Simulation summary

When the (11-20) surface of wurtzite CdS (space group P63mc) (10.3 Å film) is calculated with r²SCAN (remark: doubtful: it includes the strain energy of another functional's geometry), the γ_surf is 0.44 J m-2.
When the (11-20) gamma-MoC surface (space group P-6m2, No. 187) (5.8 Å film) is calculated with r²SCAN (remark: doubtful: it includes the strain energy of another functional's geometry), the γ_surf is 3.55 J m-2.
We ran SevenNet-l3i5 (machine-learned potential) on the (001) scheelite-type HfGeO₄ surface (10.5 Å film) and found that its γ_surf is 0.89 J m-2.
When the (11-20) GeSi₃C₃Sn surface (space group R3m, No. 160) (6.7 Å film) is calculated with MACE-MPA-0 (machine-learned potential), the γ_surf is 1.04 J m-2.
When the (100) RhIrO₄ surface (space group Cmmm, No. 65) (12.8 Å film) is calculated with GGA-PBE, the γ_surf is 1.52 J m-2.
When the (10-10) Ti₃CN₂ surface (space group P-3m1, No. 164) (7.8 Å film) is calculated with GGA-PBEsol, the γ_surf is 3.35 J m-2.
When the (010) CdAs surface (space group Pbca, No. 61) (7.8 Å film) is calculated with r²SCAN (remark: doubtful: it includes the strain energy of another functional's geometry), the γ_surf is 0.57 J m-2.
When the (110) WMoN surface (space group Imma, No. 74) (4.5 Å film) is calculated with GGA-PBEsol, the γ_surf is 3.07 J m-2.
When the (101) surface of La2Cu2In (space group P4/mbm) (3.5 Å film) is calculated with PET-OMat-S (machine-learned potential), the γ_surf is 0.97 J m-2.
When the (100) surface of PtNiSi2 (space group Pmn21) (5.2 Å film) is calculated with LDA, the γ_surf is 2.12 J m-2.
When the (11-20) PdTeSe surface (space group P3m1, No. 156) (7.8 Å film) is calculated with GGA-PBE, the γ_surf is 0.59 J m-2.
When the (110) Ru₂PtNi₂Al₅ surface (space group P4/mmm, No. 123) (6.4 Å film) is calculated with PET-OMat-S (machine-learned potential), the γ_surf is 1.62 J m-2.
We ran PET-OMat-S (machine-learned potential) on the (100) surface of SnGe (space group C2/m) (16.1 Å film) and found that its γ_surf is 0.32 J m-2.
We ran r2SCAN+D3(BJ) on the (100) surface of Ga2Te5 (space group I4/m) (7.9 Å film) (remark: doubtful: it includes the strain energy of another functional's geometry) and found that its γ_surf is 0.30 J m-2.
We ran GGA-PBEsol on the (100) Sr₂Pb₃ surface (space group P4/mbm, No. 127) (16.9 Å film) (remark: doubtful: it includes the strain energy of another functional's geometry) and found that its γ_surf is 0.59 J m-2.
When the (010) Ta₂O₅ surface (space group Cmmm, No. 65) (6.6 Å film) is calculated with PW91 (remark: doubtful: it includes the strain energy of another functional's geometry), the γ_surf is 0.64 J m-2.
When the (100) K₂PbPCl surface (space group Cmmm, No. 65) (9.8 Å film) is calculated with GGA-PBE, the γ_surf is 0.06 J m-2.
When the (100) Sc₂AlN₃ surface (space group Cmc2₁, No. 36) (10.6 Å film) is calculated with GGA-PBEsol, the γ_surf is 1.57 J m-2.
We ran PBE+D2 on the (001) B1 MgO surface (10.5 Å film) (remark: doubtful: it includes the strain energy of another functional's geometry) and found that its γ_surf is 1.29 J m-2. As measured, it has a surface energy of 1.2 J/m² (rock-salt, (001) face).
We ran PW91 on the (010) In₂GaSb₃ surface (space group Imm2, No. 44) (6.9 Å film) and found that its γ_surf is 0.44 J m-2.
We ran PET-OMat-S (machine-learned potential) on the (001) NaCl-type ScBi surface (11.9 Å film) and found that its γ_surf is 0.46 J m-2.
When the (100) surface of IrPtGe2 (space group Pmn21) (3.6 Å film) is calculated with MACE-MPA-0 (machine-learned potential), the γ_surf is 0.88 J m-2.
When the (110) YAuPb surface (space group F-43m, No. 216) (9.5 Å film) is calculated with r²SCAN (remark: doubtful: it includes the strain energy of another functional's geometry), the γ_surf is 1.13 J m-2.
We ran MACE-MPA-0 (machine-learned potential) on the (100) surface of MnVO4 (space group Cmmm) (12.6 Å film) and found that its γ_surf is 0.77 J m-2.
When the (100) surface of BaFe2PAs (space group I4mm) (5.8 Å film) is calculated with GGA-PBEsol (remark: doubtful), the γ_surf is 1.62 J m-2.
We ran GGA-PBE on the (11-20) LaGa₂ surface (space group P6/mmm, No. 191) (10.7 Å film) (remark: doubtful: it includes the strain energy of another functional's geometry) and found that its γ_surf is 1.16 J m-2.
We ran EAM (force field) on the (010) surface of TiTaW2 (space group Cmm2) (9.2 Å film) and found that its γ_surf is 2.08 J m-2.
When the (0001) NaMo₃Se₃ surface (space group P6₃/m, No. 176) (6.8 Å film) is calculated with GGA-PBE, the γ_surf is 0.88 J m-2.
We ran LDA on the (11-20) InAlNSb surface (space group R3m, No. 160) (3.8 Å film) and found that its γ_surf is 0.38 J m-2.
We ran r²SCAN on the (010) Sr₂PdO₃ surface (space group Immm, No. 71) (7.9 Å film) and found that its γ_surf is 1.24 J m-2.
When the (11-20) surface of Si2CGe (space group P3m1) (5.2 Å film) is calculated with GGA-PBEsol, the γ_surf is 0.74 J m-2.
We ran GGA-PBE on the (100) monoclinic AlNbO₄ surface (11.7 Å film) and found that its γ_surf is 1.34 J m-2.